Simulation summary

Compound & System & Method & Remark & A_iso(²⁹Si) [MHz] & ²⁹Si anisotropic hyperfine parameter b (with A∥ = a + 2b) [MHz] \\
\hline
diamond cubic Si & tantalum at an interstitial site, charge 0, spin 1/2, about C3v symmetry, nucleus: Si with 4 Si at 2.34 to 2.35 Å, 4.53 Å from the atom with the most spin, mean of 3 alike & PBEsol on HSE06 geometries & sensitive to the k-mesh; the isotropic part lacks core polarization & -18.7 & -0.42 \\